Simulation summary

formula  symmetry  system  method  result
(11-20) Mg3STe2 surface  P-3m1, #164  slab thickness = 8.0 Å  PBEsol  mean nearest-neighbor separation 2.612 Å; z_max − z_min of the slab's atomic positions 6.848 Å; minimum nearest-neighbour distance 2.436 Å
cadmium monoxide (CdO)  P42/mnm, #136  (001) surface plane, slab thickness = 5.4 Å  r2SCAN  mean nearest-neighbor separation 2.141 Å; z_max − z_min of the slab's atomic positions 3.706 Å; minimum nearest-neighbour distance 2.128 Å
Co2Pd  -  (001) film, about 12 Å thick ({110} on the underlying cubic axes), with Mn for the outermost Co  PBEsol  mean nearest-neighbor separation 2.505 Å; separation of the outermost nuclei along the surface normal 10.77 Å; distance from a substituted site to the nearest host atom in the film 2.569 Å
(100) Al3B2P5 surface  Imm2, #44  slab thickness = 7.2 Å  PBE  mean nearest-neighbor separation 2.112 Å; z_max − z_min of the slab's atomic positions 6.418 Å; minimum nearest-neighbour distance 1.932 Å
(001) Hf2Au surface  I4/mmm, #139  slab thickness = 11.7 Å  PBE  mean nearest-neighbor separation 2.953 Å; z_max − z_min of the slab's atomic positions 9.479 Å; minimum nearest-neighbour distance 2.951 Å
gallium monophosphide (GaP)  -  thin film exposing the (110) face, thickness of about 8 Å, with substitution of the outermost P by Sb  PBEsol  mean nearest-neighbor separation 2.380 Å; separation of the outermost nuclei along the surface normal 7.016 Å; distance from a substituted site to the nearest host atom in the film 2.548 Å
CuSnO2  P4mm  sheet, 1 layer  r²SCAN+D3(BJ)  mean nearest-neighbor separation 2.000 Å; separation of the outermost nuclei along the surface normal 1.521 Å; unit cell dimension a 3.786 Å
(110) Co2PtPd surface  Pmmm, #47  slab thickness = 8.7 Å  PBE  mean nearest-neighbor separation 2.539 Å; z_max − z_min of the slab's atomic positions 6.667 Å; minimum nearest-neighbour distance 2.454 Å
(100) CaLi2 surface  I4/mmm, #139  slab thickness = 13.3 Å  PBEsol  mean nearest-neighbor separation 3.165 Å; z_max − z_min of the slab's atomic positions 11.72 Å; minimum nearest-neighbour distance 2.997 Å
(0001) hcp metallic silver surface  -  slab thickness = 4.8 Å  PBE  mean nearest-neighbor separation 2.931 Å; z_max − z_min of the slab's atomic positions 2.431 Å; minimum nearest-neighbour distance 2.931 Å
Hf2TiS3Se3  Cm, #8  two-dimensional structure, 2-layer  r²SCAN+D3(BJ)  mean nearest-neighbor separation 2.524 Å; separation of the outermost nuclei along the surface normal 9.111 Å; average interlayer spacing 6.026 Å
(100) MnFeGe2 surface  P21, #4  slab thickness = 4.6 Å  PBEsol  mean nearest-neighbor separation 2.413 Å; z_max − z_min of the slab's atomic positions 3.302 Å; minimum nearest-neighbour distance 2.405 Å